DFT results

compound	space group	functional	remark	energy of mixing from Al3BAs4 and Al3BP4 in the Cm structure [meV/atom]
Al3BAs2P2	Cm	HSE06	doubtful: it includes the strain energy of another functional's geometry	-6.980